Crystal & System & Method & Remark & Surface energy γ [J m⁻²] \\
\hline
rutile rhodium(IV) oxide & (100) surface, 8.9 Å film & LDA & doubtful: it includes the strain energy of another functional's geometry & 2.08 \\